Simulation summary

| formula | case | method | remark | atomic magnetic moment of P at the saddle of the minimum-barrier hop [μ_B] | shortest interatomic distance to P at the saddle point of the minimum-barrier jump [Å] |
|---|---|---|---|---|---|
| an extra P atom in amorphous Ti37Al27C36 | relaxed from the largest voids, mean over sites | r2SCAN | a learned potential made the glass | 0.0 | 2.30 |